Simulation summary

crystal, space group, method, modulus of elasticity in shear [GPa], modulus of elasticity in tension [GPa]
GeNb3S6, "R-3c, rhombohedral", r2SCAN+rVV10, 52, 125